Simulation summary

At the r²SCAN with a full core hole level, an O atom (neighbours Ga at 1.88 Å (which has 5 O), Ga at 2.05 Å (5 O), In at 2.10 Å (5 O), In at 2.37 Å (6 O)) in amorphous InGaO_x (In/Ga = 1/1) (no defects, quench #3, broadening = 1 eV, energy calibrated to expt. ZnO peak) (remark: not checked against measurements; a learned potential made the glass) shows an oxygen K-edge photoabsorption cross section at peak 1 of 4 of 1.18 Mb, an O K-edge XAS peak cross-section (peak 2 of 4) of 0.73 Mb, a peak absorption cross section σ_peak at the oxygen K edge (3rd peak out of 4) of 0.87 Mb and an O K-edge NEXAFS peak height (absolute cross section, 4th of 4 peaks) of 0.45 Mb.
According to r²SCAN with half a core hole, an O atom (neighbours In at 2.08 Å (which has 5 O), In at 2.13 Å (5 O), In at 2.38 Å (6 O), In at 2.64 Å (6 O); 3.89 Å from the defect) at an O vacancy (charge 0; the missing O was bonded to 4 In; nearest metals In at 1.8 Å, In at 2.2 Å, In at 2.9 Å, In at 3.0 Å and In at 3.1 Å) in am-In2O3 (broadening of 1 eV, energy axis shifted so the ZnO peak matches experiment) (remark: not checked against measurements; a learned potential made the glass; it may ionize in a larger cell; includes a lasting rearrangement of the glass) has an oxygen K-edge photoabsorption cross section at peak 1 of 4 of 1.07 Mb, an O K-edge XAS peak cross-section (peak 2 of 4) of 0.83 Mb, a peak absorption cross section σ_peak at the oxygen K edge (3rd peak out of 4) of 0.73 Mb and an O K-edge NEXAFS peak height (absolute cross section, 4th of 4 peaks) of 0.49 Mb.
According to r²SCAN with half a core hole, an O atom (neighbours Zn at 1.87 Å (which has 3 O), Zn at 1.95 Å (4 O), Ga at 2.04 Å (3 O); 2.96 Å from the defect) at an O vacancy (charge 0; the missing O was bonded to 1 In and 2 Ga; nearest metals Ga at 1.5 Å, In at 1.9 Å, Ga at 2.7 Å, Zn at 3.2 Å and Zn at 3.3 Å) in InGaZnO4 (amorphous, low density, 4.75 g/cm³) (broadening of 1 eV, energy axis shifted so the ZnO peak matches experiment) (remark: not checked against measurements; a learned potential made the glass) has an oxygen K-edge photoabsorption cross section at peak 1 of 5 of 0.95 Mb, an O K-edge XAS peak cross-section (peak 2 of 5) of 1.06 Mb, a peak absorption cross section σ_peak at the oxygen K edge (3rd peak out of 5) of 1.04 Mb, an O K-edge NEXAFS peak height (absolute cross section, 4th of 5 peaks) of 0.45 Mb and an O K-edge NEXAFS peak height (absolute cross section, 5th of 5 peaks) of 0.47 Mb.
According to r²SCAN with a full core hole, an O atom (neighbours In at 1.99 Å (which has 4 O), In at 2.05 Å (5 O), In at 2.13 Å (6 O); 2.01 Å from the defect) at an O vacancy (charge +2; the missing O was bonded to 3 In; nearest metals In at 2.2 Å, In at 2.3 Å, In at 2.3 Å, In at 3.6 Å and In at 3.6 Å) in amorphous InGaO_x (In/Ga = 3/1) (broadening of 1 eV, energy axis shifted so the ZnO peak matches experiment) (remark: not checked against measurements; a learned potential made the glass) has an oxygen K-edge photoabsorption cross section at peak 1 of 3 of 0.91 Mb, an O K-edge XAS peak cross-section (peak 2 of 3) of 0.59 Mb and a peak absorption cross section σ_peak at the oxygen K edge (3rd peak out of 3) of 0.50 Mb.